Calculated properties

Within r2SCAN, O bound to the Co vacancy in cubic CoSi2 (cobalt disilicide) (Fm-3m) (remark: not checked against measurements) is found to have a log10 of the vacancies per host atom needed to trap half of the O (100 °C) of -16.8, a log10 of the vacancies per host atom needed to trap half of the O (400 °C) of -9.3 and a log10 of the vacancies per host atom needed to trap half of the O (800 °C) of -5.8.